compound & space group & system & theory & least direct gap by G0W0 from r2SCAN [eV] & excess of the least direct gap over the band gap by G0W0 from r2SCAN [eV] \\
\hline
defect chalcopyrite Ga$_2$CdTe$_4$ & - & start: r²SCAN & G0W0@r²SCAN & 2.23 & 0.00 \\
Nb$_6$Mg$_3$O$_{11}$ & #164 & start: r²SCAN & G0W0@r²SCAN & 1.66 & 0.44 \\